DFT results

rocksalt magnesia (+3% biaxial strain in the (001) plane, other dimensions held) was studied in RPBE+D3, where its theoretical direct gap E_g,dir equals 4.210 eV. Experiment gives unstrained MgO (cubic, Fm-3m) a band gap of 7.5 eV.
hexagonal diamond (carbon) was studied in HSE06@PBE, where its theoretical direct gap E_g,dir equals 6.287 eV. As measured, C (diamond, Fd-3m) has a smallest direct gap of 7.12 eV (single crystal, 133 K, reflectance).
Within HSEsol, a sheet of Sb2SeTe2 is found to have a theoretical direct gap E_g,dir of 1.185 eV.
fluorite magnesium difluoride [Fm-3m, #225] (-1% uniaxial strain along [110]) was studied in rSCAN, where its theoretical direct gap E_g,dir equals 8.050 eV. As measured, unstrained MgF2 (P42/mnm) has an optical gap of 11.8 eV (single crystal).